Simulation summary

We ran PBEsol ΔSCF on r2SCAN+rVV10 geometries on a surface Ta atom (bonded to 10 Ta, and to O and C of the adsorbate; 0.1 Å above the adsorbate-free surface's top heavy atom; one of 5 alike) beside reacted W(CO)6 (split into C5O5W (on Ta) and CO (on Ta)) on pristine Ta(110) (coverage 0.81 per nm²) (remark: its lab check passed, but had no case like this; other products may be lower) and found that its EB(Ta 4f7/2) (EF = 0, calibrated to one experimental line) is 22.26 eV and its EB(Ta 4f7/2) − EB(substrate Ta 4f7/2) is 0.69 eV. We ran PBEsol ΔSCF on r2SCAN+rVV10 geometries on a surface Ta atom (bonded to 5 N and H, and to C of the adsorbate; 0.6 Å below the adsorbate-free surface's top heavy atom) beside intact adsorbed GaEt3 on bare cubic TaN(100), distorted (coverage 0.65 per nm²) (remark: its lab check passed, but had no case like this; the thin slab distorts; the surface is metastable, as it has a lower form; the slab is probably too thin, so it may be 0.4 eV off; its calibration, in a metal, may not carry over) and found that its EB(Ta 4f7/2) (EF = 0, calibrated to one experimental line) is 23.78 eV.